bare rutile GeO2(110), reaction Ge* + SiCl4(g) → [1 Si in Ge's place]* + GeCl4(g) at a top Ge atom (originally bonded to 5 O), 1.43 nm² cell by HSE06-D3(BJ)//r2SCAN+rVV10 (remark: not checked against measurements; sensitive to the slab's thickness) → conversion reaction energy -1.12 eV
a-SiO<sub>2</sub> carrying 1.4 free OH nm⁻², reaction Si* + 2 Al(CH3)3(g) → [2 Al in Si's place, with 2 CH3 adsorbed]* + Si(CH3)4(g) at a top Si atom (originally bonded to 4 O), 1.45 nm² slab cell by rev-vdW-DF2//r2SCAN+rVV10 (remark: not checked against measurements; a state may be metastable; another Si also takes a fifth neighbour, which the equation doesn't show; one patch of a glass that a learned potential made; the site is in a strained three-membered ring; the surface is metastable, as it has a lower form) → conversion reaction energy -4.69 eV
bare CoO(100) surface, reaction Co* + SiF4(g) → [1 Si in Co's place, with 2 F adsorbed]* + CoF2(g) at a top Co atom (originally bonded to 5 O), 1.42 nm² slab cell by RPBE//r2SCAN+rVV10 (remark: not checked against measurements; its electronic state is in doubt) → conversion reaction energy 1.91 eV
bare (111) facet of bixbyite-structured Y<sub>2</sub>O<sub>3</sub>, reaction Y* + SnCl4(g) → [1 Sn in Y's place, with 1 Cl adsorbed]* + YCl3(g) at a top Y atom (originally bonded to 5 O), 1.94 nm² slab cell by HSE06-D3(BJ)//r2SCAN+rVV10 (remark: not checked against measurements) → conversion reaction energy -0.57 eV